{"formula": "low quartz (SiO₂)", "case": "C_Si–Ga_Si complex, charge -1, C1 symmetry, local vibrational mode: the 4th highest of 5, in a phonon gap", "xc": "DFT-r2SCAN", "normalized kinetic energy distribution (KED) weight in the mode for a neighboring O atom 1.41 Å away from the defect's C": 0.26, "kinetic energy distribution (KED) fraction for the C atom in the defect": 0.25, "normalized kinetic energy distribution (KED) weight in the mode for a neighboring O atom 1.42 Å away from the defect's C": 0.15, "squared amplitude of the normalized mass-weighted eigenvector on a nearby Si atom (larger value of 2 such atoms)": 0.12, "mode kinetic energy fraction on the smaller contributor of 2 nearby Si atoms": 0.10, "normalized kinetic energy distribution (KED) weight in the mode for a neighboring O atom 1.33 Å away from the defect's C": 0.04}